Simulation summary

monoclinic Bi$_{3}$SbTe$_{6}$ (#8), two-dimensional structure, 2 layers by PBE+D3(BJ) -> cleavage energy 0.46 J/m2
hexagonal InScS$_{3}$ (#194), (10-10) surface, 3.6 Å film by PET-OMat-S (machine-learned potential) -> surface energy 0.35 J/m2
Mg3Li2Au (P-3m1) by MACE-MPA-0 (machine-learned potential) -> volume 18.2 Å³/atom
monoclinic Sr$_{2}$SbVO$_{6}$ (#6) by PET-OMat-S (machine-learned potential) -> shear modulus (Hill average) 32.28 GPa, Young's modulus (Hill average) 84.01 GPa, highest zone-centre vibration of the computed cell 790.1 cm⁻¹, Poisson's ratio (Hill average) 0.301, longitudinal speed of sound in a polycrystal 4.992 km/s, transverse speed of sound in a polycrystal 2.662 km/s
monoclinic AlNbN$_{2}$Br$_{2}$ (#6), two-dimensional structure, 2 layers by r²SCAN (remark: doubtful) -> ionization energy 5.60 eV
WMoN2 (P3m1) by GGA-PBE -> density of states within about 0.4 eV of the Fermi level 0.385 states/eV per atom
hexagonal MnBi (#194), Bi-site Sb ($\mathrm{Sb_{Bi}}$), 25% Sb by r²SCAN (remark: doubtful) -> density of states within about 0.4 eV of the Fermi level 0.381 states/eV per atom, spin polarisation near the Fermi level 14.83 %
Al2PAs (R3m), (11-20) surface, 3.9 Å film by PBE+D4 -> electron affinity 3.77 eV
HfSnO4 (C2/m), (100) surface, 10.5 Å film by HSE06@PBE -> electron affinity 4.03 eV
Y6TaNbO14 (C2/m) by PBEsol0 (remark: doubtful: it includes the strain energy of another functional's geometry) -> energy of mixing from Y3TaO7 and Y3NbO7 in the Cmcm structure 0.016 meV/atom
cubic Sr$_{16}$GaHg$_{15}$ (#225) by r²SCAN -> lattice constant a 15.85 Å
rhombohedral SnSi$_{3}$C$_{2}$Ge$_{2}$ (#160), neutral Ge vacancy ($\mathrm{V_{Ge}}$) (3-fold site), 32-atom cell by GGA-PBEsol -> density of states within about 0.4 eV of the Fermi level 0.200 states/eV per atom